Calculated properties

Calculations on TiSn4S5Se5 [Cm] with r2SCAN+D3(BJ) yield a formation energy of -0.67 eV/atom.